{"formula": "Ba₂CuTaO₆", "sg": "Fm-3m, #225", "case": "at 600 K", "xc": "r²SCAN", "frequency at 50% cumulative lattice thermal conductivity for 100 nm grains [cm-1]": 83, "frequency at 90% cumulative lattice thermal conductivity for 100 nm grains [cm-1]": 346}
{"formula": "SbO₂F", "sg": "C2/c, #15", "case": "at 600 K", "xc": "r²SCAN", "frequency at 50% cumulative lattice thermal conductivity for 100 nm grains [cm-1]": 95, "frequency at 90% cumulative lattice thermal conductivity for 100 nm grains [cm-1]": 257}
{"formula": "magnesium metaborate (MgB₂O₄)", "sg": "C2/c, #15", "case": "at 600 K", "xc": "r²SCAN", "frequency at 50% cumulative lattice thermal conductivity for 100 nm grains [cm-1]": 192, "frequency at 90% cumulative lattice thermal conductivity for 100 nm grains [cm-1]": 668}
{"formula": "AgBO2", "sg": "I-42d", "case": "at 600 K", "xc": "r²SCAN", "frequency at 50% cumulative lattice thermal conductivity for 100 nm grains [cm-1]": 225, "frequency at 90% cumulative lattice thermal conductivity for 100 nm grains [cm-1]": 578}
{"formula": "ScGeNbO6", "sg": "P42nm", "case": "at 600 K", "xc": "r²SCAN", "frequency at 50% cumulative lattice thermal conductivity for 100 nm grains [cm-1]": 107, "frequency at 90% cumulative lattice thermal conductivity for 100 nm grains [cm-1]": 300}
{"formula": "aluminum monoselenide (AlSe)", "sg": "P-6m2, #187", "case": "at 600 K", "xc": "r²SCAN+rVV10", "frequency at 50% cumulative lattice thermal conductivity for 100 nm grains [cm-1]": 81, "frequency at 90% cumulative lattice thermal conductivity for 100 nm grains [cm-1]": 120}
{"formula": "La₂EuS₄", "sg": "I-42d, #122", "case": "at 600 K", "xc": "r²SCAN", "frequency at 50% cumulative lattice thermal conductivity for 100 nm grains [cm-1]": 42, "frequency at 90% cumulative lattice thermal conductivity for 100 nm grains [cm-1]": 105}
{"formula": "9R-BaMnO3", "sg": "R-3m", "case": "at 300 K", "xc": "r²SCAN+U", "frequency at 50% cumulative lattice thermal conductivity for 100 nm grains [cm-1]": 93, "frequency at 90% cumulative lattice thermal conductivity for 100 nm grains [cm-1]": 376}